| compound | symmetry | case | method | remark | effective mass of electrons [m0] |
|---|---|---|---|---|---|
| ordered WS₀.₅Se₁.₅ | Pmc2₁ | two-dimensional (2D) nanosheet, 1 monolayer | PBE+D3(BJ) | doubtful | 0.48 |
| ordered Si₁.₅Ge₁.₅N₄ | R3̄m | - | DFT-PBE | - | 0.36 |
| Be₃ZnSTe₃ | R3m | - | DFT-PBE | doubtful | 0.26 |
| ordered Na₀.₇₅Li₀.₂₅S | P6̄m2 | - | DFT-PBE | - | 0.43 |
| In2AlAs3 | Pm | - | r²SCAN+D3(BJ) | - | 0.06 |
| CsPbIBr₂ | P4/mmm | - | DFT (LDA) | - | 0.17 |
| ordered Mg₀.₅Cd₀.₅S | P3m1 | - | DFT-PBE | - | 0.20 |
| MgZnLa₄O₈ | Cmmm | - | PBE+D3+U | - | 0.58 |